First-principles data

Task: estimate the DFT (PBEsol) result for a substitutional Si impurity at the P site (SiP) (next to 1 Al and 3 In) in InAl3P2As2 in R3m (1-in-8 replacement) (remark: doubtful: the moment doesn't fit the electron count, so bands are partly filled on this k-mesh).
Answer: computed widest DOS gap near the Fermi level E_F 0.623 eV and computed E_LUMO − E_HOMO 0.000 eV

Task: estimate the MACE-MPA-0 (machine-learned potential) result for a neutral Mg-on-Zn antisite (MgZn) in ordered Mg0.75Zn0.25Pt in I4/mmm (pure-element reservoirs, 32-atom supercell).
Answer: defect formation energy -0.49 eV

Q: What does r²SCAN+D3(BJ) give for VSn4S3Se7 in P3m1?
A: The electronic density of states near the Fermi level (within about 0.4 eV) is 0.215 states/eV per atom, the spin polarization near the Fermi level is 65.03 % and the maximum local spin moment is 1.675 Bohr magnetons.

Q: What does HSE06 hybrid DFT give for Sc substituting for W in triclinic CuWO4 in P-1 (1 in 4) (remark: not the ground state)?
A: The a is 4.696 angstrom, the cell length b is 4.936 angstrom, the length of lattice vector c is 5.820 angstrom, the average bond length at the dopant site (6 nearest neighbors) is 2.138 angstrom and the volumetric strain based on volume per atom is -2.771 %.